With optB88-vdW//r²SCAN+rVV10, we obtain for the reaction Ru(tmm)(CO)3 → Ru(tmm)(CO)2* + CO (Ru(tmm)(CO)3 = tricarbonyl(trimethylenemethane)ruthenium) at a full inhibitor layer of acetylacetone (enol) (bound by Hacac + OH* → C5H7O2* + H2O; 3.0 per nm²) on hydroxylated m-ZrO2(-111) surface (4.5 bridging OH/nm²) (1.33 nm² periodic slab model) (remark: not checked against measurements; from a constrained structure, not a true saddle) an apparent barrier (transition state vs. separated reactants) of 3.37 eV, an activation barrier from the adsorbed state of 3.99 eV and a ΔE_TS = E_TS(with inhibitor) − E_TS(without inhibitor), best site on each surface of 2.73 eV.
With r²SCAN+rVV10//rev-vdW-DF2, we obtain for OH adlayer on the Ir(111) surface (periodic surface cell of 1.03 square nanometres) (remark: lies above a mixture of thinner and denser layers in rev-vdW-DF2) an integral formation energy per adsorbate at 5.8 nm⁻², H2O(g)/H2(g) references of -0.13 eV, an integral formation energy per adsorbate at 7.8 nm⁻², H2O(g)/H2(g) references of -0.10 eV, an integral formation energy per adsorbate at 11.6 nm⁻², H2O(g)/H2(g) references of -0.13 eV and an integral formation energy per adsorbate at 13.6 nm⁻², H2O(g)/H2(g) references of -0.12 eV.
Calculations on the reaction Al(N(CH3)2)Cl* → Al(N(CH3)2)* + Cl* on Al-terminated RuAl(100) with rev-vdW-DF2 (remark: this method puts whole depositions too far uphill) yield a reaction energy relative to isolated adsorbed species, without coadsorbate interactions of 0.20 eV.
With RPBE//r²SCAN+rVV10, we obtain for the removal of one surface atom as CuF(g) on initially unpassivated copper (111) surface with fluorine adsorbed to an areal density of 13.7 atoms/nm² (in-plane supercell area: 0.66 nm2) (remark: not checked against measurements; a rebuilt layer, which a real surface needn't reach; an upper bound) an energy cost of removal at the easiest site found, with any ligands abstracted from the surface of 2.10 eV.
With LAK on r²SCAN geometries, we obtain for an O atom (bonded to 3 In and 1 Zn; 3.07 Å from the defect) at an O vacancy (charge +2; the missing O was bonded to 3 In and 1 Zn; nearest metals In at 2.1 Å, In at 2.4 Å, Zn at 2.5 Å, In at 2.8 Å and Zn at 3.1 Å) in amorphous multicomponent oxide with In, Ga and Zn cations in a mole ratio of 2:1:1 (remark: such values missed their lab check; a learned potential made the glass; includes a lasting rearrangement of the glass; the sign means little, as η is near 1) a ¹⁷O quadrupolar coupling constant C_Q of 1.18 MHz.
Calculations on the reaction PH2* → PH* + H* (decomposition of an adsorbed fragment; the group's H moves to a surface Si atom that is two bonds from its site, and its P atom bonds to a surface Si atom that is two bonds from its site) at the two atoms of one dimer (Si-PH2 and Si-H) on otherwise clean Si(001)-2×1 under −1.5% in-plane strain (2.29 nm² simulation cell) with transition-state theory on RPBE//r²SCAN+rVV10 (remark: r2SCAN+rVV10 missed its lab check on barriers; a bare dimer is flat rather than buckled in some state) yield a base-10 logarithm of the barrier-crossing rate constant in s⁻¹ at 400 °C of 5.6, a base-10 logarithm of the barrier-crossing rate constant in s⁻¹ at 600 °C of 7.2, a base-10 logarithm of the barrier-crossing rate constant in s⁻¹ at 800 °C of 8.3 and a base-10 logarithm of the barrier-crossing rate constant in s⁻¹ at 1000 °C of 9.0.
With ωB97X-D3(BJ), we obtain for the product complex of the gas-phase ligand exchange Pt(MeCp)(CH3)3 + AlCl3 → Pt(MeCp)(CH3)2Cl + Al(CH3)Cl2 (singlet) an Al–C distance (bond formed in the reaction) of 1.94 Å and a bond order (Mayer) of the Al–C bond formed on going from reactants to products of 1.11.
With G₀W₀@r²SCAN + r²SCAN relaxation energies, we obtain for the point defect P_{S} in zinc-blende CdS [F-43m] (remark: may be too deep; a charge may not be stable; not converged with the cell's size; not checked against measurements) a (2+/+) charge transition level above the VBM of 0.29 eV.
Calculations on a surface Ti atom (bonded to 5 N, and to N of the adsorbate; 0.1 Å below the adsorbate-free surface's top heavy atom) beside intact adsorbed NF3 on clean TiN(100) surface (adsorbed at a surface density of 0.86 × 10¹⁴ per cm²) with RPBE ΔSCF on r²SCAN+rVV10 geometries (remark: its lab check passed, but had no case like this; at best metastable, as a reacted form is lower) yield a XPS chemical shift of Ti 2p3/2 from the substrate component of -0.03 eV.
Calculations on the gas-phase ligand exchange Cu(dmap)2 + Si2H6 → CuH(dmap) + CH3N(CH3)CH2CH(CH3)OSiH2SiH3 (dmap: 1-dimethylamino-2-propoxide) with ωB97X-D3(BJ) yield an activation entropy at 298 K and 1 bar relative to the separated reactants on the doublet surface of -176.9 J/(mol K) and a ZPE correction to the doublet barrier height measured from the isolated reactants of 5.5 kJ/mol.
With r²SCAN on HSE06 geometries, we obtain for the V_{Zr}–V_{O} pair in ordered Hf0.5Zr0.5O2 [Pc] (polar orthorhombic phase, Hf and Zr in alternate (001) planes, charge -3, spin 1/2, on the O site with 1 Hf and 2 Zr at a mean 2.11 Å, about C1 symmetry, nucleus: O with 2 Hf at 2.13 to 2.22 Å and 2 Zr at 2.13 to 2.33 Å, 2.13 Å from the atom with the most spin) a ¹⁷O NQCC of -1.16 MHz and a local spin population from Voronoi analysis of 0.082 electrons.
Calculations on SiF4 on the α-cristobalite SiO2(101) facet with 4.9 Si–CH3 moieties per nm² (molecular adsorbate, areal density 0.61 nm⁻²) with r²SCAN+rVV10 yield a sum of the net atomic Bader charges over the adsorbate of -0.02 e and a vacuum level shift upon adsorption of 0.06 eV.
With RPBE, we obtain for the Σ67 (776)[1-10] symmetric tilt grain boundary in bcc Mo (remark: not checked against measurements) a work of separation of the interface of 3.77 J m⁻².
With ωB97M-V//ωB97X-D3(BJ), we obtain for the gas-phase dissociation AlMe(NHMe) → Al(NHMe) + CH3 (remark: not checked against measurements) a dissociation energy at 0 K of 1.56 eV.
With HSE06-D3(BJ)//r²SCAN+rVV10 with a CCSD(T) cluster correction, we obtain for the reaction Si-H* + TiCl4 → Si-TiCl3* + HCl (ligand exchange on a hydrogen-ended surface) on H/Si0.5Ge0.5(100)-(2×1) with 1 H on every dimer atom (1.22 nm² simulation cell) (remark: not checked against measurements; one random arrangement of the alloy) an activation energy from the adsorbed state of 1.65 eV, an apparent activation energy (TS relative to the separated reactants) of 1.08 eV, a reverse activation barrier measured from the adsorbed final state of 0.46 eV and an effective energy barrier including the desorption step (largest climb from any state to any later state) of 1.65 eV.
With transition-state theory on r²SCAN+rVV10, we obtain for a single Mn atom adsorbed on Ru(0001) (remark: this method missed its lab check on barriers; only a scale, as the barrier is under 3 kT) a per-path rate constant for hopping in the lowest-barrier direction at 400 °C of 1.6e+11 s⁻¹.
Calculations on an O atom (bonded to 1 In, 1 Ga and 1 Zn; 2.89 Å from the defect) at interstitial H (charge -1; as H on metal; nearest metals In at 1.9 Å, In at 2.1 Å, Ga at 3.1 Å, Ga at 3.1 Å and Zn at 3.4 Å) in low-density amorphous structure of InGaZnO4 at 5.24 grams per cubic centimetre with HSE06 on r²SCAN geometries (remark: such values missed their lab check; a learned potential made the glass; usually not the lowest form at this charge) yield a ¹⁷O quadrupolar coupling constant C_Q of 4.39 MHz.
Calculations on H at an interstitial site in amorphous In-Ga-Zn oxide (In:Ga:Zn = 5:1:3 at. ratio) (q = -1, hydroxyl site: O coordinated by Ga (1.91 Å), Zn (2.00 Å), Zn (2.10 Å), next O 1.32 Å away from H) with r²SCAN (remark: a learned potential made the glass; this method's wavenumbers just missed their lab check) yield an O-H stretching vibration wavenumber without anharmonic correction of 1496 cm-1, an interatomic distance of the O–H bond of 1.102 Å and a net Bader charge of H of 0.63 e.
With harmonic transition-state theory on RPBE//rev-vdW-DF2, we obtain for the surface dissociation step SiF2CH3* + * → SiFCH3* + F* on Co/Si-terminated CoSi(100) (remark: no saddle was found on the path) a log₁₀ of the forward rate constant k_f (s⁻¹) at 200 °C of 8.9, a log₁₀ of the forward rate constant k_f (s⁻¹) at 300 °C of 9.8 and a log₁₀ of the forward rate constant k_f (s⁻¹) at 400 °C of 10.5.
Calculations on the neon–osmium neutral-atom pair in isolation (head-on impact, CM-frame energies, lowest electronic state obtained) with scalar-relativistic ωB97M-V (remark: not checked against measurements; lacks spin-orbit coupling, which matters here) yield a minimum interatomic separation R_min in a collision at 1 eV of 2.141 Å, a minimum interatomic separation R_min in a collision at 3 eV of 1.803 Å, a minimum interatomic separation R_min in a collision at 10 eV of 1.479 Å, a minimum interatomic separation R_min in a collision at 30 eV of 1.222 Å and a minimum interatomic separation R_min in a collision at 100 eV of 0.955 Å.
Calculations on the homogeneous gas-phase protolytic reaction between SiH3CH3 and HCl producing SiH3Cl and CH4 with ωB97X-D3(BJ) yield a new Si–Cl bond length in the first product of 2.05 Å, a Si–Cl Mayer bond order in the first product (new bond) of 1.13, a first product's Hirshfeld charge on silicon of 0.34 e, a distance between the newly bonded H and C atoms in the second product of 1.10 Å and a Mayer bond order of the second product's new hydrogen–carbon bond of 1.00.
Calculations on the elementary step CH3CCHC(CH3)O* + * → CH3CCHCCH3* + O* on θ-CuAl2(001) with Al termination with RPBE//rev-vdW-DF2 yield a reaction barrier measured from the adsorbed reactant of 0.32 eV.
With scalar-relativistic Hartree-Fock, we obtain for the carbon–copper neutral-atom pair in isolation (head-on impact, CM-frame energies, lowest electronic state obtained) (remark: not checked against measurements) a minimum interatomic separation R_min in a collision at 1 eV of 1.489 Å, a minimum interatomic separation R_min in a collision at 3 eV of 1.371 Å, a minimum interatomic separation R_min in a collision at 10 eV of 1.162 Å, a minimum interatomic separation R_min in a collision at 30 eV of 0.935 Å, a minimum interatomic separation R_min in a collision at 100 eV of 0.703 Å and a minimum interatomic separation R_min in a collision at 300 eV of 0.528 Å.
With RPBE//rev-vdW-DF2, we obtain for the reaction SiC* → C* + Si* on Si-terminated PtSi(011) (axes b < a < c) (remark: not checked against measurements) a reaction energy relative to isolated adsorbed species, without coadsorbate interactions of 0.63 eV.
With HSE06, we obtain for interstitial N in beta-Ga2O3 [C2/m] (charge 0, spin 1/2, about C1 symmetry, nucleus: Ga with 1 N at 1.94 Å and 5 O at 1.95 to 2.15 Å, 1.94 Å from the atom with the most spin) (remark: the isotropic part lacks core polarization) a gallium-69 contact hyperfine constant of -111 MHz and a b(⁶⁹Ga) (axial hf term, A∥ = a + 2b) of 2.06 MHz.
With r²SCAN+rVV10, we obtain for the reaction O-H* + MoCl5 → O-MoCl4* + HCl at a full inhibitor layer of acetylacetone (enol) (bound by Hacac + OH* → C5H7O2* + H2O; 3.6 per nm²) on amorphous Al2O3 with 7.2 OH per 100 Å² of surface (1.11 nm² periodic slab model) (remark: not checked against measurements; a surface atom is drawn up, over an unknown barrier; one patch of a glass that a learned potential made; the slab has a lower form) a ΔE_rxn (separated reactants → adsorbed products) of -0.40 eV and a reaction energy between isolated reactants and isolated products of -0.13 eV.
Calculations on the gas-phase reaction RuCl3 + SiH4 → RuHCl2 + SiH3Cl with ωB97M(2)//PBE0-D3(BJ) (remark: not checked against measurements) yield a reaction enthalpy at 298 K of -59.7 kJ/mol.
With ωB97M-V//ωB97X-D3(BJ), we obtain for the gas-phase dissociation AlMe3(PH3)⁻ → AlMe3⁻ + PH3 (remark: not checked against measurements; the ion is at best metastable; a dipole-bound anion wouldn't show in this basis) a ΔE of dissociation at 0 K of 0.32 eV.
Calculations on the complex between the products MoHF5 and SiF(NH2)3 of the gas-phase reaction of MoF6 with SiH(NH2)3 (singlet; second reactant: a molecular model of a hydride on nitride; surface modeled: silicon nitride) with r²SCAN-D4//ωB97X-D3(BJ) (remark: not checked against measurements) yield a 298 K enthalpy referenced to the isolated reactants of -123.6 kJ/mol.
With ωB97X-D3(BJ), we obtain for the gas-phase protolysis Ni(CH2CHCH2)Cp + HI → NiCpI + CH3CHCH2 a new Ni–I bond length in the first product of 2.40 Å, a Ni–I Mayer bond order in the first product (new bond) of 1.12, a first product's Hirshfeld charge on nickel of 0.20 e, a distance between the newly bonded H and C atoms in the second product of 1.10 Å and a Mayer bond order of the second product's new hydrogen–carbon bond of 0.96.
With r²SCAN, we obtain for an In atom (bonded to 5 O; to 4 O without the defect; 3.89 Å from the defect) at an O vacancy (charge 0; the missing O was bonded to 4 In; nearest metals In at 1.8 Å, In at 2.0 Å, In at 2.8 Å, In at 2.8 Å and In at 3.7 Å) in amorphous In-Zn oxide (In:Zn = 5:1) (remark: not checked against measurements; a learned potential made the glass; the structure isn't a minimum in HSE06; it may ionize in a larger cell; includes a lasting rearrangement of the glass; with the core hole its sign may differ) an initial-state chemical shift of the In 1s binding energy from its mean in the defect-free film of -0.20 eV and a ΔE_B(In 1s, initial state) with respect to the same site in the defect-free cell of -0.10 eV.
Calculations on a C atom (in C2H5; bonded to 2 H and C, and to Ge of the surface) of reacted ZnEt2 (split into C2H5Zn (on Ge) and C2H5 (on Ge)) on Ge(100)-p(2×2) (clean, buckled dimers) (adsorbed at a surface density of 0.78 × 10¹⁴ per cm²) with PBEsol ΔSCF on r²SCAN+rVV10 geometries (remark: its lab check passed, but had no case like this; other products may be lower) yield a BE(C 1s) relative to E_vac of the surface prior to adsorption (single-line experimental calibration) of 288.91 eV.